We ran DFT-PBEsol on LaYAl2Se6 in R32 and found that its lowest zone-center optical phonon frequency (negative if imaginary) is -95.23 1/cm. We ran EAM (force field) on Fe2Co3Ni3 in P-4m2 and found that its average volume per atom is 11.2 Å^3/atom.